Calculated properties

## trigonal ZrSe2 (P-3m1, trigonal), P on the Se site (P_Se), +0.75% (0001) epitaxial strain, dopant fraction 1/18
DFT (PBE) results
remark: doubtful: it includes the strain energy of another functional's geometry
ΔE_sub: 1.7 eV

## cubic TiWMoNi (F-43m, cubic)
DFT (PBE) results
elastic constant C44: 93.98 GPa
Poisson's ratio (Hill): 0.349
polycrystalline longitudinal sound velocity: 5.329 km s⁻¹
aggregate shear-wave velocity VS: 2.566 km s⁻¹
θD from the mean sound velocity: 350.0 K

## tetragonal ordered Si1.5Ge0.5C (I-4m2, tetragonal)
PBE+D3(BJ) results
calculated E_gap: 0.0 eV

## costibite CoSbS (Pmn21), (010) surface, 9.7 Å film
r2SCAN meta-GGA results
work function: 4.4 eV

## Ga6Te5Se, 2D slab
revPBE+D3(BJ) results
remark: doubtful
electron affinity (EA): 3.4 eV

## ZrTiN2 (P-6m2), (11-20) surface, 7.6 Å film
DFT (PBEsol) results
work function: 3.7 eV

## triclinic Ga10AlInP10As2 (P1, triclinic), neutral vacancy on the P sublattice (V_P) (site 6 of 10), 24 atoms per supercell, pure elements as reference
SevenNet-0+D3(BJ) (machine-learned potential) results
ΔEf: 1.5 eV

## TiMo (Cmmm), (010) surface, 4.6 Å film
WC results
remark: doubtful: it includes the strain energy of another functional's geometry
surface energy per unit area: 2.4 J/m²

## In4Sb3As (P-43m), neutral As-on-In antisite, 32-atom cell
vdW-DF-cx results
calculated gap between the highest occupied and lowest unoccupied levels: 0.036 eV

## cubic CoCuAl (F-43m, cubic)
r2SCAN meta-GGA results
remark: doubtful: two programs disagree under PBEsol
maximum site-projected spin moment: 1.606 Bohr magnetons

## AlSb (F-43m), (110) surface, 10.9 Å film
PBEsol+D3 results
ionization potential (IP): 4.8 eV
lab value: ionisation energy 5.22 eV (single crystal, (110) face, 2e+17 carriers per cm³, 300 K, p-type, photoemission threshold)

## trigonal CaZrO3 (P3m1, trigonal)
DFT-LDA results
formation energy per atom: -3.6 eV atom⁻¹
lab value: CaZrO3 (perovskite, Pnma): formation enthalpy -1766.9 kJ/mol (298.15 K)